According to DFT-HSE06, BiCoS [P213] has a theoretical band gap of 0.95 eV.